With r²SCAN, we obtain for HfTi2AlC2 in P63/mmc a cell volume per atom of 13.6 Å³/atom.

With r²SCAN, we obtain for Sc3ZrO6 in #11 a cell volume per atom of 11.1 Å³/atom.

Calculations on LuSc22MoSe24S24 in #1 with HSEsol yield a cell volume per atom of 20.9 Å³/atom.

With r²SCAN, we obtain for Co2Al3 in #164 a cell volume per atom of 13.4 Å³/atom.

Calculations on CaBe2(NH3)2F6 in #147 with r²SCAN+rVV10 yield a cell volume per atom of 9.3 Å³/atom.

With r²SCAN+rVV10, we obtain for NaGaSe2 in #33 a cell volume per atom of 25.0 Å³/atom.

With r²SCAN+rVV10, we obtain for Hg2In8SnSe3S13 in #160 a cell volume per atom of 23.7 Å³/atom.

Calculations on BaZr4N5 in #12 with r²SCAN yield a cell volume per atom of 14.7 Å³/atom.